Crystal	Space group	Case	Method	Remark	Result	expt.
orthorhombic Co₂Ni₂As₃P	#25	-	PET-OMat-S (machine-learned potential)	-	enthalpy of formation -0.31 eV/atom	-
GeSc2Te4	I-4m2	(100) surface, 8.7 Å film	PBE	-	EA 4.13 eV	-
MoSi₂	-	(100) film, thickness of about 8 Å, with substitution of the outermost Mo by Nb	PBE	-	net magnetization 0.00 μB/atom	-
MoSi4C5	P3m1	As substituting for C (site 3 of 5), 1 in 20	PBE	-	mean density of states in a window of roughly ±0.4 eV centred on E_F 0.189 states/eV per atom	-
orthorhombic Al₃P₂As	#44	-	SevenNet-0 (machine-learned potential)	-	lowest zone-centre optic mode frequency (negative when imaginary) 115.7 cm-1	-
monoclinic Ge₂Sc₂SeTe₄	#8	Sn substitutional on Sc (next to 2 Se and 4 Te), 1-in-8 replacement	MACE-MPA-0 (machine-learned potential)	-	substitutional energy 2.35 eV	-
orthorhombic WSeTe	#62	sheet, 2 layers thick	PBE+D3(BJ)	-	cleavage energy E_cl 0.58 J/m^2	-
tetragonal TiW₄Ru₅	#123	-	PBEsol+SOC	-	mean density of states in a window of roughly ±0.4 eV centred on E_F 0.883 states/eV per atom	-
pyrite-type ZnS₂ (001) surface	-	film 6.0 angstroms in thickness	HSE06@PBE	-	calculated electronic band gap 2.50 eV	bulk ZnS2 (Pa-3): band gap 2.7 eV
monoclinic Li₃AlGa₂S₃Se₃	#8	neutral vacant Li site (site 2 of 2), 36-atom supercell	rVV10	-	average outward movement of the atoms coordinating the defect site 0.035 angstrom; max. displacement of host atoms 0.115 angstrom	-
rhombohedral BiSbSe₃	#160	sheet, 2 layers thick	HSEsol	doubtful	E_vac − E_VBM 5.80 eV	-
monoclinic Mo₄SOSe₃Te₃	#6	-	rev-vdW-DF2	-	mean S–neighbor distance (3 nearest neighbors) 2.476 angstrom; mean O–neighbor distance (3 nearest neighbors) 2.114 angstrom	-
orthorhombic SnPbGe₂ (100) surface	#31	film 4.4 angstroms in thickness	rev-vdW-DF2	-	EA 4.32 eV	-
MnFePd6	Fm-3m	neutral Pd vacancy, 32-atom cell, from the pure elements	PET-OMat-S (machine-learned potential)	-	ΔE_f 1.56 eV	-
rhombohedral InGa₃PSb₃	#160	-	r2SCAN	-	mean density of states in a window of roughly ±0.4 eV centred on E_F 0.031 states/eV per atom	-
HfTaSe₄	-	sheet	PBE	doubtful	mean density of states in a window of roughly ±0.4 eV centred on E_F 0.393 states/eV per atom	-
Th3B2C3	P2/m	(110) surface, 5.2 Å film	PBEsol	-	calculated electronic band gap 0.00 eV	-
rhombohedral MgZnGe₂O₆	#146	H substitutional on O (3-fold site), 1-in-24 replacement	r2SCAN	-	unit-cell edge length a 4.986 angstrom; lattice parameter c 13.79 angstrom; average distance from the dopant site to its 3 nearest neighbors 2.026 angstrom; relative change in volume per atom 1.216 %	-
Hf2TiNbO8	I-4m2	-	PBEsol	doubtful: it includes the strain energy of another functional's geometry	enthalpy of formation -3.10 eV/atom	-
monoclinic H₄CdZnO₄	#10	-	rev-vdW-DF2	-	enthalpy of formation -1.15 eV/atom	-
C14 Laves phase KAu₂ (101̄0) surface	-	film 5.0 angstroms in thickness	PBE	-	calculated electronic band gap 0.00 eV	-
cubic PdAu (110) surface	#221	film 13.7 angstroms in thickness	rev-vdW-DF2	doubtful: it includes the strain energy of another functional's geometry	surface energy per unit area 1.50 J/m^2	-
W4Ni3	Fmm2	Mn substituting for W (site 4 of 4), 25% Mn	PBE	-	unit-cell edge length a 3.768 angstrom; lattice parameter b 3.769 angstrom; lattice parameter c 26.35 angstrom; average distance from the dopant site to its 12 nearest neighbors 2.652 angstrom; relative change in volume per atom -4.335 %	-
monoclinic HfVSe₄ (001) surface	#14	film 11.9 angstroms in thickness	PBEsol	-	net magnetization 0.17 μB/atom	-